a-InGaZnO4 model prepared by cooling at 3 K/ps, O atom (bonded to 1 Ga and 2 Zn; 3.01 Å from the defect) at interstitial H (charge -1; as a hydroxyl; nearest metals Zn at 2.5 Å, Ga at 2.7 Å, Ga at 2.8 Å, Zn at 2.8 Å and In at 2.9 Å); LAK on r2SCAN geometries (remark: such values missed their lab check; a learned potential made the glass; metals trap two of the electrons, and in HSE06 such forms are almost never as stable as charge +1); NQCC C_Q for ¹⁷O 5.08 MHz
the gas-phase dissociative electron attachment e⁻ + MoH(CO)5 → Mo(CO)5⁻ + H; r2SCAN-D4//ωB97X-D3(BJ) (remark: not checked against measurements); 0 K thermochemical threshold energy -0.64 eV
reaction Mo(CH3C(CH2)(CH3)N)((CH3)3CN)(N(CH3)2)2* → Mo((CH3)3CN)(N(CH3)2)2* + CH3C(CH2)(CH3)N* on Si-terminated hexagonal MoSi2(10-11); harmonic transition-state theory on rev-vdW-DF2 (remark: this method missed its lab check on barriers; the saddle has no imaginary mode on a rigid slab; the barrier may be too low, as DFT didn't follow the whole path); 200 °C forward rate constant, log10(k/s⁻¹) 4.2; 300 °C forward rate constant, log10(k/s⁻¹) 6.0; 400 °C forward rate constant, log10(k/s⁻¹) 7.3; log₁₀(k_−1/s⁻¹), reverse step, per site with θ = 1 for each reacting adsorbate, T = 300 °C -0.6
reaction of H3O⁺(aq) with the AlAs model cluster AlCl2(H2O)-AsH2 that hydrolyzes the Al–As bond, with 3 extra water molecules treated explicitly, 1 mol L⁻¹ etchant, via hydrolysis; PBE0-D3(BJ)/SMD//B3LYP-D4 (remark: this method missed its lab check; the change with temperature is unreliable; the metal has fewer neighbors than in many solids, so may react far more easily than its film; the metal may hold too few waters; ωB97M-V's barriers on metals are below measured ones); common logarithm of the transition-state theory (TST) rate per bond per second in 1 molar etchant at 80 °C 7.0; common logarithm of the transition-state theory (TST) rate per bond per second in 1 molar etchant at 160 °C 6.2
polar o-Hf0.5Zr0.5O2 with 6.25% of the cations replaced by Sc and 1.56% of the O sites left vacant as compensation, (001)-oriented film, ε = -2% (biaxial), one Hf15Zr15Sc2O63 special quasirandom structure, monodomain, x1 along the long cell axis, x3 along P referenced to fluorite; r²SCAN (remark: not checked against measurements); stiffness tensor element c11 432 GPa; stiffness tensor element c22 404 GPa; stiffness tensor element c33 425 GPa; stiffness tensor element c23 151 GPa; stiffness tensor element c13 134 GPa; stiffness tensor element c12 193 GPa
β-Ga2O3 (C2/m) with Zr on 4.17% of the Ga sites (1.6×10²¹ cm⁻³), periodic array of neutral dopants, site beside 6 O, at the undoped r2SCAN lattice, site symmetry m, no spin-orbit coupling; r²SCAN (remark: not checked against measurements); number of conduction-band electrons per donor 1
initially bare wurtzite ZnO(10-10), after adsorbing 3.0 HBr per nm², removal of one surface atom as ZnBr2(g), 1.34 nm² cell; RPBE//r2SCAN+rVV10 (remark: not checked against measurements; an upper bound); removal energy at the easiest site found, with any ligands taken from the surface 2.31 eV
CrB-type ScSi (space group Cmcm); RPBE//rev-vdW-DF2; E_f -0.81 eV per atom